Calculated properties

- Pb-substituted perovskite BaTiO3 (4 Pb on Ba sites per 8 formula units), one quasi-random cell, stress-free, space group P42mc, pseudocubic axes a ≤ b ≤ c: GGA-PBEsol (remark: the same calculation in PBEsol on the r2SCAN+rVV10 structure missed its lab check) optical permittivity along a 6.81, optical permittivity along b 6.81, optical permittivity along c 6.17
- Al(CH3)ClI on η2-CuAl(001) with mixed Al/Cu termination (cell axes ordered b < c < a): RPBE//rev-vdW-DF2 (remark: the same calculation in rev-vdW-DF2 missed its lab check on binding energies) harmonic free energy of adsorption at 10 Pa (200 °C) 0.12 eV, harmonic free energy of adsorption at 10 Pa (300 °C) 0.39 eV, harmonic free energy of adsorption at 10 Pa (400 °C) 0.67 eV
- ferroelectric orthorhombic hafnium oxide, defect pair of a carbon-for-oxygen substitution and a zirconium-for-hafnium substitution, charge -1, spin 1/2, on the O site with 4 Hf at a mean 2.18 Å, about C1 symmetry, nucleus: O with 3 Hf at 2.02 to 2.16 Å, 2.84 Å from the atom with the most spin: r2SCAN on HSE06 geometries (remark: this charge is never the stable one; the electron may be partly the host's own) quadrupole coupling eQVzz/h of ¹⁷O 1.62 MHz, net spin on the atom (in its Voronoi cell) 0.017 electrons
- the reaction MoO2* → MoO* + O* on Si-terminated tetragonal MoSi2(112) precovered with 16.9 Si per nm², 1.24 nm² cell: rev-vdW-DF2 (remark: this method missed its lab check on clean surfaces' barriers; the surface itself rearranges; the layer rearranges into a lower form than its reference; the layer has a lower arrangement that the search missed; the barrier may be far too high, as the path may not begin at the reactant's lowest pose; the saddle has no imaginary mode on a rigid slab; counts from the reactant's rearranged layer) activation barrier from the adsorbed reactant 0.32 eV, reverse activation barrier from the separately adsorbed products 0.36 eV
- single Br atom on free-standing graphene, V6 pore, 6 rim C–H terminations (one H per rim atom): transition-state theory on r2SCAN+rVV10 (remark: not checked against measurements; the atom probably desorbs more easily than it passes; rough, by a factor of ten or more; no tunnelling) log10 of the rate of crossing the barrier through the sheet in s⁻¹ (from where it lands, 25 °C) -30.3, log10 of the prefactor for crossing the barrier through the sheet in s⁻¹ (from where it lands, 25 °C) 11.5, log10 of the rate of crossing the barrier through the sheet in s⁻¹ (from where it lands, 400 °C) -7.0, log10 of the prefactor for crossing the barrier through the sheet in s⁻¹ (from where it lands, 400 °C) 11.5
- PtAl2 (Fm-3m), dissolved Ge, rich limits set by the pure elements or spontaneous vacancies, ignoring other compounds: RPBE on r2SCAN geometries (remark: the same calculation in r2SCAN missed its lab check) equilibrium activation energy of diffusion by Al vacancies, from its most stable site (Pt-rich) 1.73 eV, equilibrium activation energy of diffusion by Al vacancies, from its most stable site (Al-rich) 4.40 eV
- the reaction Cu(hfac)(cod)(g) + 5/2 H2(g) + 4 O2(g) → Cu(s) + cod(g) + 5 CO2(g) + 6 HF(g), cod: 1,5-cyclooctadiene, hfac: hexafluoroacetylacetonate: RPBE//rev-vdW-DF2 (remark: this method missed its lab check, putting depositions too far uphill) electronic reaction energy -20.39 eV, reaction free energy with each gas at 1 bar (200 °C) -23.46 eV, reaction free energy with each gas at 1 bar (300 °C) -24.15 eV, reaction free energy with each gas at 1 bar (400 °C) -24.84 eV
- near-interfacial B_i defect in a SiO2/Si3N4 stack, 1.1 Å into the amorphous Si3N4 from interface 2, bonded to 1 N + 2 O at charge +3, bonded to 1 N + 1 O + 1 Si at charge -1, Fermi level at the VBM of amorphous Si3N4, against α-rhombohedral B: HISS (remark: one site in one model; includes a wider rearrangement of the stack; its rebonding leaves an atom further out short of a bond; not checked against measurements) formation energy (charge +3) -3.33 eV
- MoSSe bilayer on the AbA BcB-to-AbA CaC sliding path, upper layer Se-Mo-S and lower layer S-Mo-Se (bottom to top), at +2% biaxial strain, sites lettered from the bottom, anions in capitals: rev-vdW-DF2 (remark: not checked against measurements) lattice constant (fixed at the lone layer's with this strain) 3.292 Å, change in the electrostatic potential step (vacuum above minus below) 96.6 mV, switchable 2D polarization (half the magnitude of the change in the vertical dipole per area) 0.428 pC/m, 2D elastic constant C11 of one layer 108.7 N/m, 2D elastic constant C12 of one layer 25.1 N/m
- W_Ga + H near the interface of amorphous SiO2 on amorphous InGaZnO4, 0.3 Å into the amorphous InGaZnO4 from interface 1: r2SCAN meta-GGA (remark: one site in one model; the passivant doesn't stay bonded at the defect; its depth differs with its charge; not checked against measurements) binding energy (positive if bound) relative to interstitial H 6.0 Å into the amorphous InGaZnO4 (Fermi level at the CBM of amorphous InGaZnO4) 0.18 eV
- gas-phase abstraction Rh(EtCp)(chd) + OH → Rh(cyclo[CH2CHCHCHCHCH])(EtCp) + H2O, chd: 1,3-cyclohexadiene: transition-state theory with Eckart tunneling on PBE0-D3(BJ)//ωB97X-D3(BJ) (remark: not checked against measurements; in ωB97M-V at 300 °C it's limited by collisions, so only an upper bound; part of the path wasn't followed, so the barrier may be higher; overstated, as the saddle lies below the reactants) log10 of the rate constant in cm³ molecule⁻¹ s⁻¹ (100 °C, high-pressure limit) -9.3, log10 of the rate constant in cm³ molecule⁻¹ s⁻¹ (200 °C, high-pressure limit) -9.2, log10 of the rate constant in cm³ molecule⁻¹ s⁻¹ (300 °C, high-pressure limit) -9.2, log10 of the rate constant in cm³ molecule⁻¹ s⁻¹ (400 °C, high-pressure limit) -9.1
- intermediate in the aqueous cleavage of the Ge-Si bond of GeH(SiH3)2-SiH3 (a cluster model of SiGe) by HF with H3O⁺, 3 further explicit waters, etchant at 1 mol/L, its parts already together, dissociative path; at this point: with the bond broken and nothing in its place: B3LYP-D4/C-PCM Ge-Si distance (bond to the leaving group) 3.057 Å
- hydroxylated (101) face of α-cristobalite (SiO2) bearing 4.9 Q³ silanols per nm², etch step (*O)2GeF2 + HF(g) + H2O(g) → (*O)GeF3 + *OH + H2O(g) (HF breaking the Ge-O back bond, with H2O as the proton's relay; once the site has reacted with 1 HF; Ge in place of the reacting Si atom), 1.63 nm² cell: HSE06-D3(BJ)//r2SCAN+rVV10 computed gap of the thin slab with its surface states (before the step) 7.48 eV, highest occupied level of the slab (before the step, relative to vacuum) -9.28 eV, lowest unoccupied level of the slab (before the step, relative to vacuum) -1.80 eV, computed gap of the thin slab with its surface states (after the step, with any gaseous product gone) 6.81 eV, highest occupied level of the slab (after the step, with any gaseous product gone, relative to vacuum) -9.06 eV, lowest unoccupied level of the slab (after the step, with any gaseous product gone, relative to vacuum) -2.26 eV
- PZT 50/50 (R3m, No. 160), iron-for-lead substitution, on the 3a site with 9 O neighbours at a mean 2.77 Å: HSE06 hybrid DFT distance from the Fe atom to its nearest neighbour, O (charge +3) 1.80 Å, displacement of the Fe atom from the lattice site (charge +3) 1.70 Å, distance from the Fe atom to its nearest neighbour, O (charge +2) 1.79 Å, displacement of the Fe atom from the lattice site (charge +2) 1.63 Å, distance from the Fe atom to its nearest neighbour, O (charge +1) 1.83 Å, displacement of the Fe atom from the lattice site (charge +1) 1.44 Å
- Ni2Al3 (P-3m1), V migration by the vacancy mechanism, on Al's site, paired with a vacancy of Al: r2SCAN meta-GGA Bader charge of V (in the lowest state) 1.05 e, magnetic moment of V (in the lowest state) 0.99 μB, relaxation volume (in the lowest state) -2.3 Å³, shortest V-Ni distance (in the lowest state) 2.37 Å, shortest V-Al distance (in the lowest state) 2.83 Å
- c-indium oxide, platinum-for-indium substitution, S6-symmetric In site, charge +1: PBEsol (partly with r2SCAN force constants) + T-matrix (remark: not checked against measurements; the defect's scattering is probably a little low; a charged defect's resonance can depend on the cell's size) lowest resonant phonon-scattering frequency (sharp or broad, from the scattering phase shifts) 3.7 THz
- HF attack on an InCl2(H2O)-OIn(OH)2(H2O) cluster representing In2O3 with In–O bond rupture in aqueous medium, 3 further explicit waters, etchant at 1 mol/L, a path on which the metal first binds the new group: ωB97M-V/SMD//B3LYP-D4 (remark: this method missed its lab check; the change with temperature is unreliable; the metal has fewer neighbors than in many solids, so may react far more easily than its film; the metal may hold too few waters; ωB97M-V's barriers on metals are below measured ones; forms with a further bridge, which can be much lower, were left out) Gibbs energy barrier at 80 °C (largest rise from the reactants or any minimum reached first) 37.8 kJ/mol, log10 of the Eyring rate per bond in s⁻¹ (80 °C, 1 mol/L of etchant) 7.3
- wet-etch step in which aqueous HF2⁻ breaks the Al-O bond of the Al2O3 cluster model AlCl2(H2O)-OAl(OH)2(H2O), 3 further explicit waters, etchant at 1 mol/L, a path on which the metal first binds the new group: PBE0-D3(BJ)/SMD//B3LYP-D4 (remark: this method missed its lab check; includes the metal's uptake of water; the metal may hold too few waters; forms with a further bridge, which can be much lower, were left out) Gibbs energy of the reactant complex relative to the separated reactants (25 °C) -26.3 kJ/mol, Gibbs energy of the first transition state relative to the separated reactants (Al-F forms and H transfer, 25 °C) 0.5 kJ/mol, Gibbs energy of the first intermediate relative to the separated reactants (with the bond whole and a new group other than water on the metal, 25 °C) -48.1 kJ/mol, Gibbs energy of the second transition state relative to the separated reactants (Al-F forms and H transfer, 25 °C) -26.3 kJ/mol, Gibbs energy of the second intermediate relative to the separated reactants (with the bond whole and a new group other than water on the metal, 25 °C) -63.1 kJ/mol, Gibbs energy of the third transition state relative to the separated reactants (Al-O breaks, 25 °C) -39.4 kJ/mol
- gas-phase dissociative ionization e⁻ + Nb(NMe2)3 → Nb(NMe2)2 + NMe2⁺ (rearranged) + 2 e⁻: B2GP-PLYP-D3(BJ)//ωB97X-D3(BJ) (remark: not checked against measurements) thermochemical threshold energy at 0 K 9.21 eV
- silicon (amorphous, hydrogenated, 10 at.% H, cell formula H12Si108), one Kr atom: r2SCAN+rVV10 (remark: not checked against measurements; a learned potential made the glass; in some cells a lower path may be missing) barrier to permeation (highest point of the easiest path through the glass, relative to the free gas, median over 5 cells) 4.90 eV, barrier to permeation with zero-point energy (highest point of the easiest path through the glass, relative to the free gas, median over 5 cells) 4.92 eV, barrier to diffusion (highest point of the easiest path through the glass, relative to the lowest site, median over 5 cells) 5.14 eV, barrier to diffusion with zero-point energy (highest point of the easiest path through the glass, relative to the lowest site, median over 5 cells) 5.15 eV
- vapor-phase oxidative addition (OA) step Ru(CH2CHCHCH2)(CO)2 + H2O → RuH(CH2CHCHCH2)(OH)(CO)2: r2SCAN-D4//ωB97X-D3(BJ) (remark: the same calculation in ωB97M-V missed its lab check on activation energies; part of the path wasn't followed, so the barrier may be higher) activation enthalpy at 298 K (from separated reactants, singlet path) 84.5 kJ/mol
- the aqueous equilibrium [Sn(C6H5O2)(H2O)2]⁺ ⇌ [Sn(C6H4O2)(H2O)2] + H⁺, ligand, in any protonation state: catecholate: PBE0-D3(BJ)/SMD//B3LYP-D4 with 12 explicit outer waters (remark: the same calculation in ωB97M-V/SMD missed its lab check; the method's mean absolute error on like measurements is 2.2 log units) pKa at 25 °C 1.0
- transition state of the gas-phase silylation Ni(CH2CHCH2)Cp + Si2Cl6 → Ni(SiCl3)Cp + SiCl3CH2CHCH2, singlet path, step 1 of 2: ωB97X-D3(BJ) magnitude of the imaginary frequency 109 cm-1, Ni-Si distance (additional bond between the two reactants) 2.71 Å, Ni-Si Mayer bond order (additional bond between the two reactants) 0.32, total Hirshfeld charge on the first reactant's atoms 0.29 e
- Zr(NEtMe)4 adsorbed on bare Al(111), coverage 0.69 per nm², intact: r2SCAN+rVV10 (remark: some Bader basins are ill defined) net Bader charge on the adsorbate -0.60 e